{"compound": "gallium monoarsenide (GaAs)", "space_group": "F4̄3m", "system": "chromium on the gallium sublattice at the Ga-core 90° Shockley partial dislocation, Burgers vector 1/6⟨112⟩, line along ⟨110⟩, glide plane (111), core structure: glide set, with the double-period reconstruction, one defect per 16.0 Å of line", "method": "HSE06 on r2SCAN geometries", "remark": "not checked against measurements; includes the potential of a charged line, which depends on the cell", "Fermi level above the bulk VBM at which the defect at the core changes between charge states +1 and -1 [eV]": 0.78}
{"compound": "Si", "space_group": "Fd-3m", "system": "interstitial Ta at the Frank partial of interstitial type, Burgers vector 1/3⟨111⟩, line along ⟨110⟩, fault plane (111), core structure: 5/7 ring, with every atom fourfold, one defect per 15.4 Å of line", "method": "r²SCAN", "remark": "not checked against measurements", "Fermi level above the bulk VBM at which the defect at the core changes between charge states +1 and 0 [eV]": 0.26, "bulk defect level (+2/+1) above E_v [eV]": 0.13, "bulk defect level (+1/0) above E_v [eV]": 0.27, "bulk defect level (0/-1) above E_v [eV]": 0.65}
{"compound": "carborundum (SiC)", "space_group": "P6₃mc", "system": "Si vacancy at the C-core 90° basal Shockley partial, 4H polytype, Burgers vector 1/3⟨1-100⟩, line along ⟨11-20⟩, glide plane (0001), core structure: glide set, with the single-period reconstruction, one defect per 12.3 Å of line", "method": "r²SCAN", "remark": "not checked against measurements; a neighbour fills the vacancy at the core or in the bulk", "Fermi level above the bulk VBM at which the defect at the core changes between charge states +2 and +1 [eV]": 0.83, "Fermi level above the bulk VBM at which the defect at the core changes between charge states +1 and 0 [eV]": 0.84, "bulk defect level (+2/+1) above E_v [eV]": 0.93, "bulk defect level (+1/-1) above E_v [eV]": 1.42, "bulk defect level (-1/-2) above E_v [eV]": 2.01, "bulk defect level (-2/-3) above E_v [eV]": 2.33}
{"compound": "GaN", "space_group": "P63mc", "system": "Cr on Ga's site at the threading mixed (a+c) dislocation, Burgers vector 1/3⟨11-23⟩, line along [0001], glide plane (1-100), lowest core structure found, one defect per 10.4 Å of line", "method": "HSE06 on r2SCAN geometries", "remark": "not checked against measurements", "bulk defect level (0/-1) above E_v [eV]": 3.01}
{"compound": "aluminium nitride (AlN)", "space_group": "P6₃mc", "system": "O_N at an (a+c)-type threading mixed dislocation, Burgers vector b = 1/3⟨11-23⟩, ξ ∥ [0001], glide plane (11̄00), most stable core structure found, defect spacing of 10.0 Å along the dislocation line", "method": "r²SCAN", "remark": "not checked against measurements", "Fermi level above the bulk VBM at which the defect at the core changes between charge states +1 and -1 [eV]": 3.10, "bulk defect level (+1/-1) above E_v [eV]": 4.61}